{"compound": "BCl3 adsorbed on InP(100)-(2×2), ending in P dimers with one H each", "system": "coverage 0.72 per nm², intact", "method": "r2SCAN+rVV10", "q_ads (Bader, net) [e]": -0.40, "E_vac(after adsorption) − E_vac(before adsorption) [eV]": 0.80}